Computed values

We ran PBE on TiSiO<sub>4</sub> (titanium orthosilicate) [Cmmm, #65] (+1.5% biaxial strain in the (010) plane) (remark: without LO-TO splitting) and found that its highest zone-center phonon frequency is 808 cm⁻¹.

When a 2D form of SnSe (tin(II) selenide) (+1.2% biaxial strain in its plane) is calculated with LDA (remark: without LO-TO splitting), the highest zone-center phonon frequency is 203 cm⁻¹.

When ZnAu2Sb2 [I4/mmm] is calculated with PET-MAD-S 1.6 (machine-learned potential) (remark: without LO-TO splitting), the highest zone-center phonon frequency is 157 cm⁻¹.

We ran PET-MAD-S 1.6 (machine-learned potential) on ordered In<sub>0.25</sub>Al<sub>0.75</sub>Sb [Amm2, #38] (remark: without LO-TO splitting) and found that its highest zone-center phonon frequency is 320 cm⁻¹.